Simulation summary

Q: What does r²SCAN give for the neutral B vacancy (VB) in La$_{3}$B$_{2}$N$_{5}$ in P2$_{1}$/c (4e site (0.44, 0.14, 0.53), under B-rich conditions)?
A: The formation energy before geometry optimization is 7.28 eV and the change in net magnetic moment is 1 μ_B.

Task: estimate the r²SCAN result for a random mixed crystal of Zr$_{5}$Si$_{0.75}$Ga$_{2.25}$ in P6$_{3}$/mcm.
Answer: mean absolute spin magnetic moment within Zr atomic spheres 0.07 μ_B